Task: estimate the PET-MAD-S 1.6 (machine-learned potential) result for VAl (space group Pmma).
Answer: energy difference ΔE with respect to the Cmmm phase -2.53 meV atom⁻¹

Q: What does LDA give for VCo3 (space group Pm-3m) (remark: without LO-TO splitting)?
A: The highest-frequency Γ mode without LO–TO splitting is 287 cm⁻¹.

Q: What does PBEsol+D3 give for MgCd5ZnTe7 (space group R3m)?
A: The calculated smallest valence-to-conduction band gap at the same k-point is 0.812 eV.

Task: estimate the PET-OMat-S (machine-learned potential) result for Pb5SeTe4 (space group R3m) (remark: doubtful: it relaxed to a cell whose proportions differ from the given one's by over 8%; without LO-TO splitting).
Answer: highest-frequency Γ mode without LO–TO splitting 135 cm⁻¹

Q: What does vdW-DF-cx give for Li3N (space group Pm-3m) (uniaxial strain ε = +1% along [001])?
A: The ΔE vs. the undeformed cell is 0.455 meV atom⁻¹ and the uniaxial stress (+ tensile, − compressive) is 1.007 GPa.

Task: estimate the LDA result for Pt2InGa (space group P4/mmm).
Answer: density of states N(E) averaged over approximately EF ± 0.2 eV 0.404 states/eV per atom

Q: What does revTPSS give for Hf3Pt2Au (space group P4/mmm)?
A: The density of states N(E) averaged over approximately EF ± 0.2 eV is 0.842 states/eV per atom.

Task: estimate the r2SCAN result for RhPdCuAl (space group F-43m) (under 6 GPa).
Answer: a-axis length 5.899 angstrom, D_calc 9.700 g/cm3, mean nearest-neighbour (NN) spacing 2.555 angstrom, minimum distance from Cu to its nearest neighbors 2.555 angstrom, longest center-to-vertex distance in the Cu coordination polyhedron 2.555 angstrom and volume change -2.824 %

Task: estimate the LDA result for Y2SnS (space group R-3m).
Answer: Debye temperature (elastic) 253.7 K

Task: estimate the PET-OMAD-S (machine-learned potential) result for Ca6S5Se (space group C2/m).
Answer: lowest zone-center optical phonon frequency (negative if imaginary) 123.3 cm⁻¹

Task: estimate the HSE06 result for InAl2NAs2 (space group Cm).
Answer: calculated band gap Eg 0.00 eV

Task: estimate the PET-OMat-S (machine-learned potential) result for SrPt4In (space group F-43m).
Answer: longitudinal sound velocity vl (polycrystalline) 3.576 km/s, polycrystalline transverse sound velocity 1.697 km/s and Debye temperature (elastic) 211.7 K

Task: estimate the LDA result for Nb2GaC MAX phase (space group P63/mmc) (biaxially strained by +0.75% in the (0001) plane).
Answer: density of states N(E) averaged over approximately EF ± 0.2 eV 0.446 states/eV per atom

Q: What does PBEsol give for MoGeSi (space group P-62m)?
A: The V/N is 14.9 Å^3/atom.

Q: What does r2SCAN+D3(BJ)-ATM give for BeCd3Se2Te2 (space group Fmm2)?
A: The conduction-band effective mass is 0.13 mₑ.

Q: What does PBEsol give for La6MnZnN2 (space group I4/mmm)?
A: The density of states N(E) averaged over approximately EF ± 0.4 eV is 0.955 states/eV per atom, the spin polarization near the Fermi level is -11.23 %, the arithmetic mean of the Voigt and Reuss shear moduli is 31.33 GPa, the Young's modulus E in the Hill approximation is 79.61 GPa, the highest zone-center phonon frequency of the computed cell is 375.6 cm⁻¹ and the largest local spin magnetic moment μ_spin is 3.745 μ_B.